{"compound": "PbGa2O4", "space_group": "Ama2", "method": "r²SCANh", "theoretical E_g [eV]": 4.74}
{"compound": "CuSe", "space_group": "Cmcm", "method": "rev-vdW-DF2", "theoretical E_g [eV]": 0.00}
{"compound": "Na3LiGa4Si8O24", "space_group": "P2", "method": "DFT (r2SCAN)", "cell volume per atom [Å³/atom]": 10.4}
{"compound": "ordered InTe0.75Se0.25", "space_group": "P2/c", "method": "r²SCAN+rVV10", "D_calc [g/cm³]": 6.73, "E_hull (compound itself excluded from the hull) [meV/atom]": 68, "atomisation energy per atom [eV atom⁻¹]": 3.02, "density of states at the Fermi energy [per eV per atom]": 0.46}